First-principles data

Tl6SCl4 (#128) was studied in r2SCAN+rVV10, where its energy separation ΔE to the next valence band equals 0.38 eV.